Computed values

crystal; symmetry; system; theory; ¹⁷O HFC principal value A_ii (lowest in magnitude) [MHz]; ¹⁷O principal hyperfine coupling constant (middle by magnitude) [MHz]; ¹⁷O principal hyperfine coupling constant (largest in magnitude) [MHz]; core-polarisation term of the isotropic ¹⁷O HFCC [MHz]
monoclinic hafnium dioxide; P2_1/c, No. 14; Hf-site Rh (Rh_Hf), charge -2, spin 1/2, about C1 symmetry, nucleus: O with 2 Hf at 1.99 to 2.09 Å and 1 Rh at 2.02 Å, 2.02 Å from the atom with the most spin; HSE06; -2.97; -3.13; -4.91; -0.20